Computed values

1. tetragonal CaHI(001)/tetragonal BaTiO$_3$(100) heterostructure: r2SCAN+rVV10 with HSE06 band edges VBM of the film relative to the substrate -0.0866 eV, CBM of the film relative to the substrate 0.543 eV
2. BN on MoTe2: r2SCAN+rVV10 E$_{bind}$ 16.3 meV Å⁻², interlayer separation 3.74 angstrom, interfacial dipole -0.175 eV
3. SiO$_2$/HfO$_2$ (amorphous, oxide dipole layer with Mo/Ti = 75/25): DFT (r2SCAN) (remark: a learned potential made the glass) thickness gain 4.05 angstrom, formation energy per cation from the crystalline oxide -0.056 eV
4. Fm-3m ThSe(100) on I41/amd YSi2(001): r2SCAN+rVV10 ideal work of separation (W$_{sep}$) 1.37 J m⁻², closest atomic contact across the interface 2.80 angstrom, Φ(film) − Φ(substrate) -1.81 eV
5. cubic YPd$_3$(111)/hexagonal V$_2$GaC(0001) junction: r2SCAN+rVV10 ideal work of separation (W$_{sep}$) 4.18 J m⁻², closest atomic contact across the interface 2.70 angstrom, Φ(film) − Φ(substrate) -0.728 eV
6. cubic Au(110)/cubic Ag$_2$O(110), lattice match 2: r2SCAN+rVV10 with HSE06 band edges (remark: this method failed a lab check: a barrier's change between two metals on one substrate) φ$_{Bn}$ 0.422 eV, φ$_{Bp}$ 0.609 eV
7. Pd(111)/polar orthorhombic hafnia-structured HfO$_2$(110): r2SCAN+rVV10 (remark: this method failed a lab check: a work of adhesion's change between two substrates) separation work 1.68 J m⁻², adhesion work (no more than twice the surface energy of the metal) 1.68 J m⁻², contact angle 96.4 degrees
8. cubic MgCu$_2$(111)/hexagonal CdSe(10$\bar{1}$0) junction: r2SCAN+rVV10 (remark: this method failed a lab check: work of separation) ideal work of separation (W$_{sep}$) 1.25 J m⁻²